First-principles data

Cd4ZnSe4S [P1] by PBEsol+D3(BJ) → directionally averaged hole effective mass (harmonic mean) 0.210 m_0
MgMnVP2O8F2 [No. 2], neutral oxygen-site vacancy (v_O) (site 4 of 4), periodic cell with 30 atoms by SOGGA → calculated HOMO-LUMO energy gap ΔE_HL 0.000 eV
InGaTeS [No. 46] by r²SCAN → ρ_calc 5.191 g cm⁻³, ⟨d_NN⟩ 2.604 angstrom, a-axis lattice constant 6.346 angstrom, unit-cell parameter b 8.395 angstrom, lattice parameter c 8.267 angstrom, mean interatomic distance between tellurium and its 2 nearest neighbouring atoms 2.649 angstrom
Zr2Pt2SnSi [No. 160] by r²SCAN → cell volume per atom 20.3 Å3/atom
Ta2VO6(100) surface [No. 136], thickness t = 9.5 Å by r²SCAN (remark: not the ground state) → calculated VBM–CBM gap 0.41 eV
ZrVI6 [No. 162], selenium dopant on an iodine site (Se_I), substituted fraction x = 1/18 by r2SCAN+D3(BJ) (remark: not the ground state) → substitution energy E_sub 0.94 eV
Ru4CoAl5 [P4/mmm], (110) surface, 6.3 Å film by r²SCAN → ⟨d_NN⟩ 2.532 angstrom, film thickness t from the outermost nuclear positions 4.204 angstrom, minimum nearest-neighbour distance 2.467 angstrom
RaCoO6At [No. 149] by r2SCAN+rVV10 → electron effective mass 1.12 m_0
CoCNO2H5Cl2 [C2/c], neutral O vacancy, 48-atom cell by r2SCAN+rVV10 → net spin magnetic moment per cell 10 Bohr magnetons, maximum site-projected spin moment 2.607 Bohr magnetons
yttrium disulfide (YS2) [No. 12] by LDA → calculated VBM–CBM gap 1.73 eV
Zr2PdH2(100) surface [No. 139], thickness t = 6.3 Å by HSE12s+SOC (remark: doubtful: it includes the strain energy of another functional's geometry) → surface energy per unit area 1.76 J/m²
ZrSe2Br2 [C2/m], neutral Se interstitial, 30-atom cell, from the pure elements by HSE06+D3(BJ) (remark: doubtful: it includes the strain energy of another functional's geometry) → ΔE_f 0.78 eV
Cs2CoSiO4 [No. 36] by PBEsol+SOC → maximum site-projected spin moment 2.455 Bohr magnetons, magnitude of the largest atomic orbital magnetic moment 0.183 Bohr magnetons
CsRbCd2P2(11-20) surface [No. 164], thickness t = 6.6 Å by r²SCAN → surface energy per unit area 0.46 J/m²
ZrSe2I2 [No. 12], sheet, N = 3 layers by HSE03+SOC → CBM depth below vacuum 4.30 eV
InAl3P4 [Pm], B substituting for Al (site 2 of 3), 1 in 12 by HSE → calculated largest eigenvalue gap in the neighborhood of the Fermi level 2.108 eV, calculated HOMO-LUMO energy gap ΔE_HL 2.108 eV